First-principles data

PtTi6Se2 (#189)
functional: r²SCAN
unscreened plasma energy of free electrons: 2.76 eV
least unscreened plasma energy over polarisations: 1.65 eV
lowest plasmon: 10.92 eV
plasmonic quality −ε1/ε2 at 633 nm: 0.20
sunlight absorbed by an opaque piece: 39 %
daylight through a 10 nm film: 21 %

Sr3Ag4Zn2 (C2/m)
functional: r²SCAN
unscreened plasma energy of free electrons: 4.82 eV
least unscreened plasma energy over polarisations: 3.85 eV
lowest plasmon: 4.37 eV
width of clear window above plasmon: 0.00 eV
plasmonic quality −ε1/ε2 at 633 nm: 0.96
sunlight absorbed by an opaque piece: 29 %

AgBi3 (Imm2)
functional: r2SCAN+rVV10
unscreened plasma energy of free electrons: 6.07 eV
least unscreened plasma energy over polarisations: 4.92 eV
lowest plasmon: 12.11 eV
plasmonic quality −ε1/ε2 at 633 nm: 0.61
sunlight absorbed by an opaque piece: 28 %
daylight through a 10 nm film: 17 %

SnIn4BiS8 (#160)
functional: r2SCAN+rVV10
unscreened plasma energy of free electrons: 2.12 eV
least unscreened plasma energy over polarisations: 1.73 eV
lowest plasmon: 15.45 eV
interband onset: 0.71 eV
sunlight absorbed by an opaque piece: 75 %
daylight through a 10 nm film: 64 %

Sn9Mg2Ba3 (#71)
functional: r²SCAN
unscreened plasma energy of free electrons: 3.30 eV
least unscreened plasma energy over polarisations: 2.38 eV
lowest plasmon: 11.32 eV
sunlight absorbed by an opaque piece: 40 %
daylight through a 10 nm film: 19 %
width of hyperbolic range: 0.21 eV

Ga3Mg (#139)
functional: r²SCAN
unscreened plasma energy of free electrons: 9.73 eV
lowest plasmon: 13.63 eV
plasmonic quality −ε1/ε2 at 633 nm: 1.7
sunlight absorbed by an opaque piece: 13 %
daylight through a 10 nm film: 8 %
width of hyperbolic range: 0.00 eV

Ca2SrSi6 (#12)
functional: r²SCAN
unscreened plasma energy of free electrons: 2.91 eV
least unscreened plasma energy over polarisations: 2.33 eV
lowest plasmon: 14.10 eV
sunlight absorbed by an opaque piece: 60 %
daylight through a 10 nm film: 28 %
width of hyperbolic range: 0.00 eV

Au4NbTi (#123)
functional: r²SCAN
unscreened plasma energy of free electrons: 6.29 eV
least unscreened plasma energy over polarisations: 5.05 eV
lowest plasmon: 12.05 eV
plasmonic quality −ε1/ε2 at 633 nm: 0.20
sunlight absorbed by an opaque piece: 35 %
daylight through a 10 nm film: 30 %

RhVTa (#38)
functional: r²SCAN
unscreened plasma energy of free electrons: 2.29 eV
least unscreened plasma energy over polarisations: 2.16 eV
lowest plasmon: 18.09 eV
sunlight absorbed by an opaque piece: 37 %
daylight through a 10 nm film: 14 %
width of hyperbolic range: 0.00 eV

PtCoTe4 (#10)
functional: r2SCAN+rVV10
unscreened plasma energy of free electrons: 4.01 eV
least unscreened plasma energy over polarisations: 3.13 eV
lowest plasmon: 18.84 eV
sunlight absorbed by an opaque piece: 44 %
daylight through a 10 nm film: 20 %
width of hyperbolic range: 0.00 eV

InPt2Y (#38)
functional: r²SCAN
unscreened plasma energy of free electrons: 4.23 eV
least unscreened plasma energy over polarisations: 2.58 eV
lowest plasmon: 11.06 eV
plasmonic quality −ε1/ε2 at 633 nm: 0.32
sunlight absorbed by an opaque piece: 40 %
daylight through a 10 nm film: 29 %

In4HfMg3 (#139)
functional: r²SCAN
unscreened plasma energy of free electrons: 4.90 eV
least unscreened plasma energy over polarisations: 4.77 eV
lowest plasmon: 12.28 eV
plasmonic quality −ε1/ε2 at 633 nm: 0.18
sunlight absorbed by an opaque piece: 31 %
daylight through a 10 nm film: 13 %

SnRh2P (#59)
functional: r²SCAN
unscreened plasma energy of free electrons: 4.73 eV
least unscreened plasma energy over polarisations: 4.17 eV
lowest plasmon: 19.49 eV
sunlight absorbed by an opaque piece: 45 %
daylight through a 10 nm film: 26 %
width of hyperbolic range: 0.00 eV

ScMg3Pd4 (P4/mmm)
functional: r²SCAN
unscreened plasma energy of free electrons: 5.50 eV
least unscreened plasma energy over polarisations: 2.76 eV
lowest plasmon: 8.52 eV
plasmonic quality −ε1/ε2 at 633 nm: 0.63
sunlight absorbed by an opaque piece: 30 %
daylight through a 10 nm film: 38 %

Y6RuAg5 (Cmmm)
functional: r²SCAN
unscreened plasma energy of free electrons: 4.21 eV
least unscreened plasma energy over polarisations: 3.78 eV
lowest plasmon: 11.54 eV
plasmonic quality −ε1/ε2 at 633 nm: 0.27
sunlight absorbed by an opaque piece: 40 %
daylight through a 10 nm film: 42 %

Mo2ZrB4 (#71)
functional: r²SCAN
unscreened plasma energy of free electrons: 5.54 eV
least unscreened plasma energy over polarisations: 5.26 eV
lowest plasmon: 23.11 eV
plasmonic quality −ε1/ε2 at 633 nm: 0.19
sunlight absorbed by an opaque piece: 38 %
daylight through a 10 nm film: 23 %

Ga7IrCa2 (#115)
functional: r²SCAN
unscreened plasma energy of free electrons: 4.73 eV
least unscreened plasma energy over polarisations: 2.67 eV
lowest plasmon: 14.12 eV
sunlight absorbed by an opaque piece: 39 %
daylight through a 10 nm film: 15 %
width of hyperbolic range: 0.00 eV

Zn3AuPtPdZr3 (#174)
functional: r²SCAN
unscreened plasma energy of free electrons: 3.26 eV
least unscreened plasma energy over polarisations: 2.16 eV
lowest plasmon: 13.46 eV
plasmonic quality −ε1/ε2 at 633 nm: 0.06
sunlight absorbed by an opaque piece: 42 %
daylight through a 10 nm film: 19 %

Ga2CuIrLa (#129)
functional: r²SCAN
unscreened plasma energy of free electrons: 4.39 eV
least unscreened plasma energy over polarisations: 4.08 eV
lowest plasmon: 13.33 eV
plasmonic quality −ε1/ε2 at 633 nm: 0.17
sunlight absorbed by an opaque piece: 40 %
daylight through a 10 nm film: 25 %

Ag2Zn5Ga4 (C2/m)
functional: r²SCAN
unscreened plasma energy of free electrons: 6.25 eV
least unscreened plasma energy over polarisations: 5.08 eV
lowest plasmon: 11.77 eV
plasmonic quality −ε1/ε2 at 633 nm: 1.1
sunlight absorbed by an opaque piece: 19 %
daylight through a 10 nm film: 12 %

SrRh3Ge2 (P6/mmm)
functional: r²SCAN
unscreened plasma energy of free electrons: 4.94 eV
least unscreened plasma energy over polarisations: 2.85 eV
lowest plasmon: 4.27 eV
width of clear window above plasmon: 0.00 eV
plasmonic quality −ε1/ε2 at 633 nm: 0.16
sunlight absorbed by an opaque piece: 40 %

ZnAu4Cu2 (#139)
functional: r²SCAN
unscreened plasma energy of free electrons: 6.77 eV
least unscreened plasma energy over polarisations: 6.00 eV
plasmonic quality −ε1/ε2 at 633 nm: 1.5
sunlight absorbed by an opaque piece: 22 %
daylight through a 10 nm film: 37 %
width of hyperbolic range: 0.00 eV

BaZr3N4 (P63/mmc)
functional: r²SCAN
unscreened plasma energy of free electrons: 4.62 eV
least unscreened plasma energy over polarisations: 4.29 eV
lowest plasmon: 2.13 eV
width of clear window above plasmon: 0.25 eV
plasmonic quality −ε1/ε2 at 633 nm: 1.6
sunlight absorbed by an opaque piece: 44 %

Fr2ScTe3 (Cmcm)
functional: r2SCAN+rVV10
unscreened plasma energy of free electrons: 2.79 eV
least unscreened plasma energy over polarisations: 0.01 eV
lowest plasmon: 2.03 eV
interband onset: 1.72 eV
width of clear window above plasmon: 0.00 eV
sunlight absorbed by an opaque piece: 69 %